{"formula": "SiC", "sg": "P-6m2, No. 187", "case": "+3.6% biaxial strain parallel to (0001)", "xc": "GFN1-xTB (tight binding)", "remark": "doubtful", "hole mass (harmonic mean over directions) [m_e]": 1.756, "observed": "unstrained SiC (4H, P63mc): hole mass 1 m_e (density-of-states)"}
{"formula": "cubic CsO4Cl", "case": "[110] axis strained by +1%, remaining dimensions unchanged", "xc": "r2SCAN meta-GGA", "remark": "doubtful", "hole mass (harmonic mean over directions) [m_e]": 3.729}